DFT results

Q: What does transition-state theory on rev-vdW-DF2//r2SCAN+rVV10 (no better than guessing on published processes) give for the initial uptake of (cyclopentadienyl)tris(dimethylamido)hafnium after the inhibitor 1,3-dimethylimidazol-2-ylidene (100 Pa; a layer with a one-molecule gap in each cell wherever it stays) on clean (111) surface of copper in comparison with amorphous HfO2 bearing 6.7 OH per square nanometer (precursor at 10 Pa) (remark: this method missed its lab check on sticking probabilities; first steps on ideal surfaces, not a film's selectivity; one patch of a glass that a learned potential made; this approach missed its lab check on selectivity; uptake on Cu(111) is rough)?
A: The log10 of the uptake selectivity for Cu(111) over HfO2 (ratio of rates) at 150 °C is -17.7, the log10 of the uptake selectivity for Cu(111) over HfO2 (ratio of rates) at 250 °C is -15.6 and the log10 of the uptake selectivity for Cu(111) over HfO2 (ratio of rates) at 350 °C is -13.8.